Simulation summary

PBE0-D3(BJ) run on gas-phase reaction Ge(NEtMe)4 → GeH(NEtMe)3 + MeN=CHMe (remark: not checked against measurements) finished: reaction enthalpy ΔHr at T = 298 K = 106.3 kJ mol⁻¹, reaction entropy change at 298 K, 1 bar = 213 J/(mol K)
ωB97M-V//PBE0-D3(BJ) run on the gas-phase reaction Bi(OiPr)3 → BiH(OiPr)2 + Me2CO (remark: not checked against measurements) finished: reaction enthalpy ΔHr at T = 298 K = 95.4 kJ mol⁻¹, Gibbs free energy of reaction at 298 K and 1 bar = 35 kJ mol⁻¹, Gibbs free energy of reaction at 500 K and 1 bar = -8 kJ mol⁻¹, Gibbs free energy of reaction at 700 K and 1 bar = -50 kJ mol⁻¹
r²SCAN-D4//PBE0-D3(BJ) run on gas-phase reaction Al(CH3CH(CH2)CH3)2F → Al(CH3CH(CH2)CH3)(CH3CHCH2)F + CH3 (remark: not checked against measurements) finished: reaction enthalpy ΔrH at T = 298 K = 286.8 kJ mol⁻¹
ωB97M(2)//PBE0-D3(BJ) run on the gas-phase reaction Hf(NMe2)3(OMe) → HfH(NMe2)3 + HCHO (remark: not checked against measurements) finished: reaction enthalpy ΔHr at T = 298 K = 248.9 kJ mol⁻¹
r²SCAN-D4//PBE0-D3(BJ) run on gas-phase reaction Si(CH3)3(OH) → Si(CH2)(CH3)2(OH) + H (remark: not checked against measurements) finished: reaction enthalpy ΔrH at T = 298 K = 404.6 kJ mol⁻¹
r²SCAN-D4//PBE0-D3(BJ) run on gas-phase reaction SiCl3(NiPr2) → SiCl3(NHiPr) + propene (remark: not checked against measurements) finished: reaction enthalpy ΔHr at T = 298 K = 57.1 kJ mol⁻¹
ωB97M(2)//PBE0-D3(BJ) run on gas-phase reaction AlMe2(OEt) → AlHMe2 + MeCHO (remark: not checked against measurements) finished: reaction enthalpy ΔHr at T = 298 K = 200.1 kJ mol⁻¹
PBE0-D3(BJ) run on gas-phase reaction Rh(CH2CHCHCH2)Cp → Rh(CH2CHCHCH2) + Cp (remark: not checked against measurements) finished: reaction enthalpy ΔrH at T = 298 K = 427.1 kJ mol⁻¹, ΔS at 298 K and 1 bar = 220 J/(mol K)
ωB97M-V//PBE0-D3(BJ) run on gas-phase reaction CH3CH2CH2CH3 → CH3CHCHCH3 + H2 (remark: not checked against measurements) finished: reaction enthalpy ΔrH at T = 298 K = 119.8 kJ mol⁻¹
PBE0-D3(BJ)//ωB97X-D3(BJ) run on vapor-phase conversion of Al(CH3)3 and BH3 into AlH(CH3)2 and BH2CH3 by exchange of ligands (remark: not checked against measurements) finished: enthalpy change of the reaction at 298 K = -15.1 kJ mol⁻¹
PBE0-D3(BJ) run on gas-phase reaction cod → cyclo[CCH2CH2CHCHCH2CH2CH] + H, cod: 1,5-cyclooctadiene (remark: not checked against measurements) finished: reaction enthalpy ΔrH at T = 298 K = 418.9 kJ mol⁻¹, ΔS at 298 K and 1 bar = 127 J/(mol K)
r²SCAN-D4//PBE0-D3(BJ) run on gas-phase reaction BiH2(NMe2) → BiH3 + MeN=CH2 (remark: not checked against measurements) finished: reaction enthalpy ΔHr at T = 298 K = 69.0 kJ mol⁻¹
optB88-vdW//PBE0-D3(BJ) run on gas-phase reaction Al(CH3CH2CH2CH2)(CH3)2 → Al(CH3)2 + CH3CH2CH2CH2 (remark: not checked against measurements) finished: reaction enthalpy ΔrH at T = 298 K = 307.0 kJ mol⁻¹
PBE0-D3(BJ) run on gas-phase reaction TiCl3(NHiPr) → TiHCl3 + HN=CMe2 (remark: not checked against measurements) finished: reaction enthalpy ΔHr at T = 298 K = 222.0 kJ mol⁻¹, reaction entropy change at 298 K, 1 bar = 176 J/(mol K)
PBE0-D3(BJ)//ωB97X-D3(BJ) run on insertion channel of the gas-phase SiCl2 + MoF5 reaction leading to Mo(SiCl2F)F4 (remark: the same calculation in ωB97M-V missed its lab check on transition metals' reaction enthalpies) finished: enthalpy change of the reaction at 298 K = -206.6 kJ mol⁻¹
r²SCAN-D4//PBE0-D3(BJ) run on gas-phase reaction Y(NEtMe)3 + H2O → Y(NEtMe)2(OH) + HNEtMe (remark: not checked against measurements) finished: reaction enthalpy ΔHr at T = 298 K = -70.8 kJ mol⁻¹